First-principles data

crystal; space group; system; theory; remark; result
diamond cubic Si; Fd-3m; Pt on Si's site next to interstitial F, charge +1, Cs but nearly C3v symmetry, local vibrational mode: the only one found about its light atoms, mainly a stretch of Si-F; HSE06 at r2SCAN's lattice; further local modes may be missing; harmonic wavenumber for a supercell of 64 lattice sites with single-k-point sampling 815 cm^-1
α-cristobalite SiO2(101) with 4.9 single silanols per nm²; -; band of the antisymmetric deformation of CH3 bonded to N (4 modes per cell) at the reacting site after the step O-H* + SiMe2(NMe2)2 → O-SiMe2(NMe2)* + HNMe2, 1.6 nm² cell; rev-vdW-DF2; "such values missed their lab check in r2SCAN+rVV10; the product may have lower forms"; intensity-weighted ⟨ν̃_harm⟩ 1452 cm^-1